Simulation summary

Task: estimate the r2SCAN+rVV10 result for ZrNi3(0001) on a molybdenum disilicide (001) substrate, coincidence cell 2.
Answer: work of separation 4.19 J m-2, minimum distance across the interface d_min 2.21 Å and interfacial contact potential 0.0903 eV

Task: estimate the r2SCAN+rVV10 result for Ba2ZnBi2(010) on a trigonal silica(01-11) substrate.
Answer: minimum distance across the interface d_min 2.39 Å

Q: What does r2SCAN+rVV10 with HSE06 band edges give for P3121 GeO2(10-10) on Fm-3m ZrO2(110)?
A: The valence band offset ΔE_v (positive if lower in ZrO2) is -0.717 eV and the conduction band offset ΔE_c (positive if lower in ZrO2) is -0.280 eV.

Task: estimate the an optimally tuned hybrid with spin-orbit coupling result for chalcopyrite SnMgAs2.
Answer: theoretical band gap 1.28 eV

Task: estimate the r2SCAN+rVV10 with HSE06 band edges result for R-3m KErS2(10-11) on I-42d CuGaS2(110) (remark: 4f levels left out).
Answer: valence band offset ΔE_v (positive if lower in CuGaS2) -0.443 eV and conduction band offset ΔE_c (positive if lower in CuGaS2) 0.572 eV

Q: What does a dielectric-dependent hybrid + SOC give for the K0.5Na0.5Ta0.75Nb0.25O3–silver tantalate heterointerface, pseudomorphic on SrTiO3(001)?
A: The valence band offset ΔE_v (positive if lower in AgTaO3) is -0.739 eV, the theoretical band gap E_g of K0.5Na0.5Ta0.75Nb0.25O3 is 3.71 eV and the theoretical band gap E_g of AgTaO3 is 3.28 eV.

Q: What does r2SCAN+rVV10 give for silver(100) on a Cs2HgO2(110) substrate, coincidence cell 3 (remark: this method failed a lab check: work of separation)?
A: The work of separation is 0.537 J m-2.

Task: estimate the r2SCAN+rVV10 result for bcc tungsten(110) on a NbAu2(10-11) substrate.
Answer: work of separation 4.85 J m-2, minimum distance across the interface d_min 2.64 Å and interfacial contact potential 0.0511 eV

Q: What does r2SCAN+rVV10 give for Fm-3m BaO(100) on Fm-3m CaF2(111)?
A: The work of separation is 0.334 J m-2, the minimum distance across the interface d_min is 2.31 Å and the interface dipole is -0.856 eV.

Q: What does r2SCAN+rVV10 give for Pm-3m SmRh(100) on I4/mmm CaO2(001) (remark: this method failed a lab check: work of separation)?
A: The work of separation is 8.55 J m-2.

Task: estimate the r2SCAN+rVV10 with HSE06 band edges result for a film of Cu3Au(100) on silver pertechnetate (001) (remark: this method failed a lab check: a barrier's change between two metals on one substrate).
Answer: φ_Bn 0.165 eV and φ_Bp 2.35 eV

Task: estimate the r2SCAN+rVV10 result for Fm-3m Au(110) on I41/amd ScVO4(101).
Answer: minimum distance across the interface d_min 2.35 Å and interface dipole 0.618 eV

Task: estimate the r2SCAN+rVV10 result for the 2D heterostructure ZnPS3/germanium monosulfide.
Answer: interlayer binding energy per unit area 15.8 meV Å⁻², interlayer distance 3.38 Å and interface dipole -0.0974 eV

Task: estimate the r2SCAN+rVV10 with HSE06 band edges result for a barium hexafluorogermanate (01-12)/magnesium niobate (010) stack.
Answer: valence band offset ΔE_v (positive if lower in MgNb2O6) -2.06 eV and conduction band offset ΔE_c (positive if lower in MgNb2O6) 1.31 eV

Q: What does r2SCAN+rVV10 give for a film of scandium(0001) on tantalum hemicarbide (01−11)?
A: The work of separation is 3.62 J m-2, the work of adhesion W_ad (at most 2γ_metal) is 3.00 J m-2, the contact angle (CA) is 0 deg and the interfacial distance is 2.32 Å.

Q: What does r2SCAN+rVV10 give for a film of Cu3Au(111) on hafnium silicate (100) (remark: this method failed a lab check: a work of adhesion's change between two substrates)?
A: The work of separation is 0.770 J m-2, the work of adhesion W_ad (at most 2γ_metal) is 0.771 J m-2 and the contact angle (CA) is 122 deg.

Task: estimate the r2SCAN+rVV10 result for I4/mmm Mn3Ga(001) on Fm-3m Pd(100).
Answer: work of separation 5.47 J m-2, minimum distance across the interface d_min 2.64 Å and interfacial contact potential -0.983 eV

Q: What does r2SCAN+rVV10 with HSE06 band edges give for Ni(001) on Mg-ended KMgF3(001) (cubic perovskite structure)?
A: The φ_Bn is 4.45 eV.

Q: What does r2SCAN+rVV10 give for aluminum(100) on an AgYTe2(001) substrate (remark: this method failed a lab check: work of separation)?
A: The work of separation is 0.538 J m-2.

Task: estimate the r2SCAN+rVV10 with HSE06 band edges result for Fddd Ag2SeO4(011) on Amm2 BaTiO3(010).
Answer: valence band offset ΔE_v (positive if lower in BaTiO3) -0.321 eV and conduction band offset ΔE_c (positive if lower in BaTiO3) -1.80 eV

Task: estimate the r2SCAN+rVV10 result for ZrGeTe in bilayer form (remark: this method failed a lab check: work of separation).
Answer: work of separation 0.479 J m-2

Q: What does HSE06 + SOC give for the In0.0625Al0.6875Ga0.25Sb–InSb0.375P0.625 heterointerface, pseudomorphic on Al0.5625Ga0.4375Sb(001)?
A: The conduction band offset ΔE_c (positive if lower in In0.0625Al0.6875Ga0.25Sb) is -0.986 eV, the valence band offset ΔE_v (positive if lower in InSb0.375P0.625) is 0.148 eV, the theoretical band gap E_g of In0.0625Al0.6875Ga0.25Sb is 1.35 eV and the theoretical band gap E_g of InSb0.375P0.625 is 0.511 eV.

Q: What does r2SCAN+rVV10 with HSE06 band edges give for P21/c MoO2(10-1) on F-43m AlSb(110) (remark: this method failed a lab check: a barrier's change between two metals on one substrate)?
A: The φ_Bn is 0.956 eV and the φ_Bp is 0.598 eV.

Q: What does r2SCAN+rVV10 with HSE06 band edges give for I-42d CuAlSe2(101) on Pnma SrCaSi(100)?
A: The valence band offset ΔE_v (positive if lower in SrCaSi) is -0.608 eV and the conduction band offset ΔE_c (positive if lower in SrCaSi) is 0.860 eV.

Q: What does r2SCAN+rVV10 with HSE06 band edges give for a film of calcium(100) on CaGa2As2(10-14) (remark: this method failed a lab check: a barrier's change between two metals on one substrate)?
A: The φ_Bn is 0.589 eV and the φ_Bp is -0.186 eV.

Task: estimate the r2SCAN+rVV10 with HSE06 band edges result for a rhombohedral indium monoselenide (0001)/magnesium antimonide (0001) stack, coincidence cell 2.
Answer: valence band offset ΔE_v (positive if lower in Mg3Sb2) -1.62 eV and conduction band offset ΔE_c (positive if lower in Mg3Sb2) -1.01 eV

Q: What does r2SCAN+rVV10 with HSE06 band edges give for an yttrium scandate (100)/calcium fluoride (110) stack?
A: The valence band offset ΔE_v (positive if lower in CaF2) is 3.58 eV and the conduction band offset ΔE_c (positive if lower in CaF2) is 0.385 eV.

Q: What does HSE06 with r2SCAN's spin-orbit shift give for the 2D heterostructure W0.5Mo0.5Se2/zirconium nitride chloride?
A: The theoretical band gap E_g of ZrNCl is 2.88 eV and the theoretical band gap E_g of W0.5Mo0.5Se2 is 1.76 eV.

Q: What does r2SCAN+rVV10 with HSE06 band edges give for the zirconium nitride (100)/ML tin monoxide junction (remark: this method failed a lab check: a barrier's change between two contacts, against spectra)?
A: The φ_Bn is 1.05 eV and the φ_Bp is 2.94 eV.

Task: estimate the r2SCAN+rVV10 with HSE06 band edges result for the 2D heterostructure yttrium oxyiodide/PtSeS.
Answer: conduction band offset ΔE_c (positive if lower in PtSeS) 2.16 eV

Task: estimate the r2SCAN with hybrid band edges result for a-Hf2La2O7/4H-SiC (remark: a learned potential made the glass).
Answer: ΔE_v (barrier for holes) 2.03 eV

Task: estimate the r2SCAN+rVV10 with HSE06 band edges result for a gadolinium orthogallate (001)/barium ditelluride (101) stack (remark: 4f levels left out).
Answer: valence band offset ΔE_v (positive if lower in BaTe2) -2.86 eV and conduction band offset ΔE_c (positive if lower in BaTe2) 1.89 eV